DFT results

ordered AgBr<sub>0.5</sub>Cl<sub>0.5</sub> (Cmmm, No. 65)
functional: AM05
remark: doubtful: it includes the strain energy of another functional's geometry
energy of mixing from AgCl and AgBr in the P42/mnm structure: 0.538 meV/atom